DFT results

With HSE06, we obtain for the F$_{\mathrm{N}}$–Mn$_{\mathrm{Ga}}$ center in wurtzite GaN (P6$_3$mc, No. 186) (charge +1, spin 5/2, about Cs symmetry, nucleus: Ga with 4 N at 1.92 to 1.96 Å, 3.08 Å from the atom with the most spin, mean of 2 alike) (remark: the sign means little, as η is near 1) a ⁶⁹Ga nuclear quadrupole coupling eQV_zz/h of -5.82 MHz and an asymmetry of the EFG tensor of 0.96.

Calculations on Fe on Ga's site next to Zn on Ga's site in beta-Ga2O3 (C2/m) (charge +1, spin 3/2, on the Ga site with 4 O at a mean 1.84 Å and the Ga site with 6 O at a mean 2.00 Å, about C1 symmetry, nucleus: Ga with 6 O at 1.91 to 2.11 Å, 3.09 Å from the atom with the most spin) with PBEsol on HSE06 geometries (remark: the ground state is unsure) yield a ⁶⁹Ga nuclear quadrupole coupling eQV_zz/h of 18.8 MHz and a local spin population from Voronoi analysis of 0.004 electrons.